Computed values

formula  symmetry  case  method  remark  result
otherwise passivated Si(001)-(2×1):Cl surface  -  reaction Si2Cl6(g) → Si2Cl5* + Cl* (dissociative adsorption) at the two atoms of one dimer (bare Si and bare Si), periodic cell with a 2.36 nm² cross section  transition-state theory on RPBE//r2SCAN+rVV10  r2SCAN+rVV10 missed its lab check on barriers  log10 of the reaction rate per free site (s⁻¹) from the gas phase at 1 Torr and 400 °C -8.9; log10 of the reaction rate per free site (s⁻¹) from the gas phase at 1 Torr and 600 °C -6.8; log10 of the reaction rate per free site (s⁻¹) from the gas phase at 1 Torr and 800 °C -5.4; log10 of the reaction rate per free site (s⁻¹) from the gas phase at 1 Torr and 1000 °C -4.4
dissociation of gaseous TaCl4(NiPr2)⁺ into TaCl3(NiPr2) and Cl⁺  -  -  ωB97M-V//ωB97X-D3(BJ)  not checked against measurements; the ion is at best metastable  ΔE of dissociation at 0 K 8.33 eV
acid dissociation [Co(C10H13N2O8)(H2O)]⁻ ⇌ [Co(C10H12N2O8)(H2O)]²⁻ + H⁺ in aqueous solution  -  ligand, in any protonation state: ethylenediaminetetraacetate  PBE0-D3(BJ)/SMD//B3LYP-D4 with no outer waters and a literature proton hydration energy  the same calculation in ωB97M-V/SMD missed its lab check; the method's mean absolute error on like measurements is 4.1 log units  pKa (25 °C) 5.3
CH3OH adsorbed on Si-terminated ZrSi2(021) (axes c < a < b)  -  -  RPBE//rev-vdW-DF2  the same calculation in rev-vdW-DF2 missed its lab check  energy of adsorption (negative = exothermic) -0.19 eV; reaction energy to form it from the gases CH4, H2O and H2 1.10 eV
rock salt AlN with Mg on 12.5% of the cation sites and W on 4.17% of the cation sites  -  stress-free, one quasi-random Al40Mg6W2N48 cell  HSE06 on r2SCAN+rVV10 geometries  this method missed its lab check  calculated band gap (counting any defect levels) 2.02 eV
one H2O molecule on free-standing monolayer h-BN with a triangular 16-atom hole (ten B and six N) whose 12 rim atoms are replaced by O  -  weakly bound in the physisorption well above the upper face, relaxed defect asymmetric between its faces  r2SCAN+rVV10  -  calculated gap between the highest occupied and lowest unoccupied states at Γ for a sheet supercell of 112 atoms 5.58 eV
aluminium nitride  -  Ti_{Al}–Mg_{Al}, charge -1, spin 1/2, about Cs symmetry, nucleus: Al with 4 N at 1.87 to 1.91 Å, 3.18 Å from the atom with the most spin, mean of 2 alike  HSE06  the isotropic part lacks core polarization  principal ²⁷Al hyperfine coupling of smallest magnitude 7.95 MHz; aluminum-27 A-tensor principal value ranked second by magnitude 8.96 MHz; ²⁷Al principal hyperfine constant Aii (largest in magnitude) 11.3 MHz
vacant O site near the interface of orthorhombic-phase HfO2(100) on amorphous SiO2  -  1.8 Å into orthorhombic HfO2 from interface 2, site bonded to 3 Hf  r²SCAN  one site in one model; a metastable level in HSE06; not converged with the cell's size; the same calculation in HSE06 missed its lab check  trap level Et(0/-1) referenced to EV of orthorhombic HfO2 4.33 eV; trap level Et(-1/-2) referenced to EV of orthorhombic HfO2 4.20 eV
Si3H8* → SiH3SiHSiH3* + H* on Si-terminated TaSi2(10-12) with 11.8 Si/nm² preadsorbed  -  simulation cell of 1.53 nm² in the surface plane  r2SCAN+rVV10//rev-vdW-DF2  the same calculation in rev-vdW-DF2 missed its lab check on clean surfaces' barriers  activation energy from the adsorbed reactant 0.43 eV; reverse barrier referenced to the products adsorbed separately 1.90 eV; saddle-point energy with respect to the gaseous reactant -0.18 eV
4H-carborundum  P6_3mc, No. 186  P_{C}–F_{C}, 4H polytype, charge +1, spin 1/2, on the quasi-cubic site of C and the quasi-cubic site of C, about C1 symmetry, nucleus: Si with 4 C at 1.87 to 1.90 Å, 2.98 Å from the atom with the most spin  HSE06  -  integrated spin magnetization in the atom's Voronoi volume 0.017 electrons; site-projected net spin of s character (PAW sphere) 0.002 electrons; p-projected spin magnetization within the atom's PAW sphere 0.002 electrons; d-orbital spin population in the atom's PAW sphere 0.004 electrons
amorphous oxide with a metal composition of In:Ga:Zn = 10:1:1  -  O vacancy (charge +1; the missing O was bonded to 3 In; nearest metals In at 2.2 Å, In at 2.3 Å, In at 2.8 Å, Zn at 3.6 Å and In at 3.7 Å)  HSE06 on r2SCAN geometries  not checked against measurements; a learned potential made the glass; it may ionize in a larger cell; this form is never the stable one in HSE06  root-mean-square width of the entire electron spin resonance spectrum arising from indium, gallium and hydrogen hyperfine interactions 336.7 mT; root-mean-square width of the entire electron spin resonance spectrum arising from indium, gallium and hydrogen hyperfine interactions (neglecting the nucleus that broadens it most) 105.1 mT; fractional spin participation ratio in a supercell of approximately 180 atoms 0.049
amorphous oxide with a metal composition of In:Ga:Zn = 3:2:1  -  In atom (bonded to 7 O; to 6 O without the defect; 2.65 Å from the defect) at interstitial H (charge +1; as a hydroxyl; nearest metals In at 2.6 Å, In at 2.7 Å, In at 2.7 Å, Ga at 2.8 Å and In at 3.0 Å)  HSE06 on r2SCAN geometries  such values missed their lab check, which had only other elements; a learned potential made the glass; the sign means little, as η is near 1  ¹¹⁵In NMR quadrupolar coupling parameter C_Q 293 MHz